{"compound": "As3BiTl4", "space_group": "P-43m", "method": "MACE-MPA-0 (machine-learned potential)", "formation energy per atom [eV/atom]": 0.17}